Calculated properties

* single Mo adatom on Ru(0001) covered by one pseudomorphic Pd layer: transition-state theory on PBEsol with r2SCAN+rVV10's prefactor (remark: not checked against measurements; functionals disagree on its spin; the added element's arrangement is assumed) rate constant k_hop(25 °C) per path, easiest direction 7.9e+09 s⁻¹, rate constant k_hop(100 °C) per path, easiest direction 2.2e+10 s⁻¹
* Si monomer on Cu(111): transition-state theory on PBEsol with r2SCAN+rVV10's prefactor (remark: the same calculation in r2SCAN+rVV10 missed its lab check on barriers; only a scale, as the barrier is under 3 kT) rate constant k_hop(25 °C) per path, easiest direction 3.6e+11 s⁻¹, rate constant k_hop(100 °C) per path, easiest direction 5.7e+11 s⁻¹, rate constant k_hop(250 °C) per path, easiest direction 9.7e+11 s⁻¹, rate constant k_hop(400 °C) per path, easiest direction 1.3e+12 s⁻¹
* Cu monomer on W(110) with a quarter of the first-layer atoms replaced by Ti: transition-state theory on PBEsol with r2SCAN+rVV10's prefactor (remark: not checked against measurements; the added element's arrangement is assumed) rate constant k_hop(25 °C) per path, easiest direction 2900 s⁻¹, rate constant k_hop(100 °C) per path, easiest direction 180000 s⁻¹, rate constant k_hop(250 °C) per path, easiest direction 1.9e+07 s⁻¹, rate constant k_hop(400 °C) per path, easiest direction 2.6e+08 s⁻¹
* Cu monomer on Mo(110) with a quarter of the first-layer atoms replaced by Sb: transition-state theory on PBEsol with r2SCAN+rVV10's prefactor (remark: not checked against measurements; the added element's arrangement is assumed) rate constant k_hop(25 °C) per path, easiest direction 9.6 s⁻¹, rate constant k_hop(100 °C) per path, easiest direction 2000 s⁻¹, rate constant k_hop(250 °C) per path, easiest direction 840000 s⁻¹, rate constant k_hop(400 °C) per path, easiest direction 2.4e+07 s⁻¹